At the HSE06 level, Al<sub>2</sub>CuNiRu (100) (No. 107) (t<sub>film</sub> = 8.9 Å) shows a density of states within about 0.2 eV of the Fermi level of 0.279 states/eV per atom.

According to HSE12, Ga<sub>2</sub>In<sub>3</sub>Te<sub>5</sub> (100) (No. 139) (t<sub>film</sub> = 8.6 Å) (remark: doubtful) has a density of states within about 0.2 eV of the Fermi level of 0.231 states/eV per atom.

At the HSE06 level, Ga<sub>2</sub>Ti<sub>2</sub>Hf (100) (No. 127) (t<sub>film</sub> = 3.6 Å) shows a density of states within about 0.2 eV of the Fermi level of 0.878 states/eV per atom.

At the r2SCAN+SOC level, SnPdRhHf (110) (No. 216) (t<sub>film</sub> = 6.9 Å) shows a density of states within about 0.2 eV of the Fermi level of 0.560 states/eV per atom.